Q: What does PBEsol give for random substitution of aluminum by germanium in Al3Sc [Pm-3m] (defect-to-lattice-site ratio 12.0:100, corresponding to 16% of the aluminum positions)?
A: The typical Ge–Ge NN distance is 3.02 Å, the typical distance d(Ge–Sc) to the closest Sc atom is 2.81 Å, the typical distance d(Ge–Al) to the closest Al atom is 2.85 Å, the typical Sc–Sc NN distance is 3.99 Å, the typical distance d(Sc–Al) to the closest Al atom is 2.86 Å and the typical Al–Al NN distance is 2.84 Å.